WC gives NiZrSi (space group P4/nmm) a density of states within about 0.2 eV of the Fermi level of 0.604 states/eV per atom.
BEEF-vdW predicts that a Ti₃Se(110) slab (space group I4̄) (d_slab = 14.2 Å) has a density of states within about 0.2 eV of the Fermi level of 1.062 states/eV per atom.